DFT results

Ba1 La2 O3 in P-3m1 by AM05 -> V/N 17.9 A^3/atom
RhAg in P-3m1 by rSCAN -> V/N 15.5 A^3/atom
As1 La1 O6 Pt1 in P312 by r2SCAN -> V/N 13.0 A^3/atom
N4 Ti1 W1 Zr2 in Pmm2 by SevenNet-l3i5 (machine-learned potential) -> V/N 11.2 A^3/atom
ordered Al0.2Sc0.4In0.4N in Imm2 by PET-OMat-S (machine-learned potential) -> V/N 11.6 A^3/atom
Zr4Bi3AsSe4 in Cm by PBEsol -> V/N 23.0 A^3/atom
ordered KNa0.5Li0.5S0.5Se0.5 in Pmm2, +1% (100) biaxial strain by r2SCAN+D3(BJ) -> V/N 24.9 A^3/atom
La1 P1 Pt1 in I41md by PBEsol -> V/N 20.6 A^3/atom
Na2SnCd2Te4 in C2/m by HSE06 -> V/N 32.7 A^3/atom
Cs3 P1 S3 in R3m, +0.75% strain applied along the [1-100] axis by PBEsol -> V/N 32.8 A^3/atom
CdSnGeZnO4 in Pm by PBE0+SOC -> V/N 14.8 A^3/atom
LaRuCo2 in C2/m by PBEsol (remark: doubtful: it relaxed to a cell whose proportions differ from the given one's by over 8%) -> V/N 18.1 A^3/atom
I2 Li1 O4 Sb3 in Amm2 by PBEsol -> V/N 18.9 A^3/atom
Ag1 Br1 Cl3 Ga1 in P1 by PBEsol -> V/N 29.5 A^3/atom
Ca3InAsO3 in P63/mmc by MACE-MPA-0 (machine-learned potential) -> V/N 22.9 A^3/atom
Mn8 N1 in Fm-3m by PBEsol (remark: doubtful) -> V/N 10.1 A^3/atom